Computed values

| crystal | space group | theory | density of states within about 0.2 eV of the Fermi level [states/eV per atom] |
|---|---|---|---|
| AlScSi2 | P-3m1, No. 164 | DFT-LDA | 0.268 |